| Formula | Symmetry | Theory | Enthalpy of formation [eV/atom] |
|---|---|---|---|
| Cu2GaBS4 | I-42m | r2SCAN | -0.54 |
| Ba2ZnIn7 | P4mm | r2SCAN+rVV10 | -0.50 |
| trigonal calcium magnesium antimonide CaMg2Sb2 | P-3m1 | r2SCAN | -0.89 |
| SrMg2Sb2 | P-3m1 | r2SCAN+rVV10 | -0.93 |
| orthorhombic praseodymium nickel germanide Pr3Ni4Ge4 | Immm | r2SCAN | -0.73 |
| monoclinic sodium manganese chloride Na3Mn2Cl8 | C2/m | r2SCAN+U+rVV10 | -1.67 |
| tetragonal ordered BeTe0.6Se0.4 | I-4m2 | r2SCAN+rVV10 | -0.62 |
| tetragonal magnesium mercury cadmium sulfide MgHg2CdS4 | I-42m | r2SCAN | -0.71 |